Al2 As1 Sb1 (space group P-4m2)
functional: SevenNet-l3i5 (machine-learned potential)
lowest optical phonon at the zone centre (negative if imaginary): 83.12 cm⁻¹

As1 O4 Ta1 (space group Cmmm)
functional: HSE06 hybrid DFT
computed band gap: 1.92 eV

KLaSn2O6 (space group P4/mmm), +0.5% biaxial strain in the (001) plane
functional: DFT (PBE)
volume: 14.0 Å³/atom

Hf2 Mo1 N4 Zr1 (space group P3m1), +2% (0001) biaxial strain, out-of-plane dimension fixed
functional: DFT (PBEsol)
density of states within about 0.2 eV of the Fermi level: 0.400 states/eV per atom
energy relative to the unstrained cell: 14.70 meV/atom
mean in-plane stress, positive in tension: 9.996 GPa